Simulation summary

At the r²SCAN + transition-state theory with r²SCAN vibrations level, NiSi (#62) (0.2 atomic percent excess silicon) (remark: this method missed its lab check on diffusion in compounds; a lower path may exist) shows a diffusion activation energy Q of Ni along [010] for net transport, not tracer diffusion, at 300 °C of 2.01 eV, a base-10 logarithm of the net-transport diffusion coefficient of nickel along [010], as distinct from its tracer value, in cm²/s at 100 °C of -31.4, a base-10 logarithm of the net-transport diffusion coefficient of nickel along [010], as distinct from its tracer value, in cm²/s at 300 °C of -21.9, a base-10 logarithm of the net-transport diffusion coefficient of nickel along [010], as distinct from its tracer value, in cm²/s at 400 °C of -19.3, a D_0 of Ni for net transport (not tracer), ∥ b of 5e-05 cm²/s and an activation volume ΔV* of the net-transport diffusion coefficient of Ni along b (not the tracer coefficient) of 0.56 atomic volumes.
According to r²SCAN + transition-state theory with r²SCAN vibrations, Ni₂Si (#62) (0.2 atomic percent excess silicon) (remark: this method missed its lab check on diffusion in compounds; a lower path may exist) has a diffusion activation energy Q of Ni along [010] for net transport, not tracer diffusion, at 300 °C of 1.00 eV, a base-10 logarithm of the net-transport diffusion coefficient of nickel along [010], as distinct from its tracer value, in cm²/s at 100 °C of -17.9, a base-10 logarithm of the net-transport diffusion coefficient of nickel along [010], as distinct from its tracer value, in cm²/s at 300 °C of -13.0, a base-10 logarithm of the net-transport diffusion coefficient of nickel along [010], as distinct from its tracer value, in cm²/s at 400 °C of -11.7, a D_0 of Ni for net transport (not tracer), ∥ b of 6e-05 cm²/s and an activation volume ΔV* of the net-transport diffusion coefficient of Ni along b (not the tracer coefficient) of 0.38 atomic volumes.
At the RPBE + transition-state theory with r²SCAN vibrations level, Ni₂Al₃ (#164) (0.2 atomic percent excess aluminum) (remark: the same calculation in r2SCAN missed its lab check on diffusion in compounds; leaves out a mechanism that could be faster; a lower path may exist) shows an E_a(Ni, ⊥ c, 300 °C) for net transport, non-tracer of 2.25 eV, a log10[D_Ni (cm² s⁻¹)] for net mass transport, not tracer diffusion, at 100 °C, ⊥ c of -34.8, a log10[D_Ni (cm² s⁻¹)] for net mass transport, not tracer diffusion, at 300 °C, ⊥ c of -24.3 and a log10[D_Ni (cm² s⁻¹)] for net mass transport, not tracer diffusion, at 400 °C, ⊥ c of -21.3.
According to r²SCAN + transition-state theory with r²SCAN vibrations, Ni₅Al₃ (#65) (0.2 atomic percent excess aluminum, in the setting with a shorter than b) (remark: this method missed its lab check on diffusion in compounds; a lower path may exist) has a diffusion activation energy Q of Ni along [010] for net transport, not tracer diffusion, at 300 °C of 2.34 eV, a base-10 logarithm of the net-transport diffusion coefficient of nickel along [010], as distinct from its tracer value, in cm²/s at 100 °C of -34.0, a base-10 logarithm of the net-transport diffusion coefficient of nickel along [010], as distinct from its tracer value, in cm²/s at 300 °C of -22.9, a base-10 logarithm of the net-transport diffusion coefficient of nickel along [010], as distinct from its tracer value, in cm²/s at 400 °C of -19.9, a D_0 of Ni for net transport (not tracer), ∥ b of 0.005 cm²/s and an activation volume ΔV* of the net-transport diffusion coefficient of Ni along b (not the tracer coefficient) of 0.76 atomic volumes.